DFT results

With HSE06 hybrid DFT, we obtain for rhombohedral Sn3Au2LiSr3 in R32, #155 (remark: doubtful: the cell and its end members may not have kept one structure) an energy of mixing from SrLiSn and SrAuSn in the P-6m2 structure of 9.047 meV/atom.